First-principles data

Crystal, Space group, System, Method, Remark, Surface energy [J m-2]
(001)-oriented cubic ZrB12 surface, Fm-3m, slab thickness = 3.7 Å, r2SCAN meta-GGA, doubtful: it includes the strain energy of another functional's geometry, 3.9